Calculated properties

Task: estimate the r2SCAN+rVV10 result for C20H10Cl2N2O2 in P-1.
Answer: nearest-neighbour H–N distance 1.02 angstrom, nearest-neighbour C–H distance 1.08 angstrom, nearest-neighbour C–O distance 1.25 angstrom, nearest-neighbour C–N distance 1.36 angstrom, d_NN(C–C) 1.37 angstrom and nearest-neighbour C–Cl distance 1.73 angstrom

Task: estimate the r2SCAN+rVV10 result for Na2PbAt4 in Cmmm.
Answer: nearest-neighbour Na–At distance 3.27 angstrom and nearest-neighbour Pb–At distance 3.32 angstrom

Task: estimate the DFT (r2SCAN) result for Nb3Cl7 in Cmce.
Answer: nearest-neighbour Nb–Cl distance 2.44 angstrom

Q: What does DFT (r2SCAN) give for tetragonal FePdPt4P in P4/mmm, No. 123?
A: The nearest-neighbour Pt–P distance is 2.43 angstrom, the nearest-neighbour Fe–Pt distance is 2.76 angstrom and the nearest-neighbour Pd–Pt distance is 2.76 angstrom.

Task: estimate the r2SCAN+rVV10 result for hexagonal Rb2Te in P6_3/mmc, No. 194.
Answer: nearest-neighbour Rb–Te distance 3.50 angstrom and d_NN(Rb–Rb) 3.90 angstrom

Task: estimate the DFT (r2SCAN) result for tetragonal Sr2Ni4SnSb3 in P-4m2, No. 115.
Answer: nearest-neighbour Ni–Sb distance 2.57 angstrom, nearest-neighbour Ni–Sn distance 2.59 angstrom and nearest-neighbour Sr–Ni distance 3.34 angstrom

Q: What does DFT (r2SCAN) give for ZrP2S6 in P42/m?
A: The nearest-neighbour P–S distance is 2.01 angstrom and the nearest-neighbour Zr–S distance is 2.61 angstrom.

Task: estimate the DFT (r2SCAN) result for tetragonal Ta4VGe3 in I4/mcm, No. 140.
Answer: d_NN(Ge–Ge) 2.50 angstrom, d_NN(V–V) 2.50 angstrom, nearest-neighbour V–Ge distance 2.59 angstrom and nearest-neighbour Ta–Ge distance 2.67 angstrom

Q: What does DFT (r2SCAN) give for MgPt6Al8 in R-3?
A: The nearest-neighbour Pt–Al distance is 2.49 angstrom and the nearest-neighbour Mg–Pt distance is 2.65 angstrom.

Q: What does DFT (r2SCAN) give for orthorhombic Y6Ru5Au in Immm, No. 71?
A: The nearest-neighbour Y–Ru distance is 2.90 angstrom and the nearest-neighbour Y–Au distance is 3.01 angstrom.

Q: What does DFT (r2SCAN) give for tetragonal HfCuAu in I4mm, No. 107?
A: The nearest-neighbour Cu–Au distance is 2.76 angstrom and the nearest-neighbour Hf–Au distance is 2.77 angstrom.

Task: estimate the DFT (r2SCAN) result for tetragonal Rb5CdF8 in I-4, No. 82.
Answer: nearest-neighbour Cd–F distance 2.30 angstrom and nearest-neighbour Rb–F distance 2.72 angstrom

Task: estimate the DFT (r2SCAN) result for La2Ni3ZnGe4 in P-4m2.
Answer: nearest-neighbour Ni–Ge distance 2.40 angstrom, nearest-neighbour Zn–Ge distance 2.51 angstrom and nearest-neighbour La–Ge distance 3.19 angstrom

Task: estimate the DFT (r2SCAN) result for orthorhombic Fe5Rh6Zn in Immm, No. 71.
Answer: nearest-neighbour Fe–Rh distance 2.58 angstrom and nearest-neighbour Rh–Zn distance 2.60 angstrom

Q: What does r2SCAN+rVV10 give for trigonal Cs2KAt3 in P-3m1, No. 164?
A: The nearest-neighbour K–At distance is 3.64 angstrom and the nearest-neighbour Cs–At distance is 3.89 angstrom.

Q: What does DFT (r2SCAN) give for orthorhombic Pb2BiVO6 in Pnma, No. 62?
A: The nearest-neighbour V–O distance is 1.70 angstrom, the nearest-neighbour Bi–O distance is 2.22 angstrom and the nearest-neighbour Pb–O distance is 2.29 angstrom.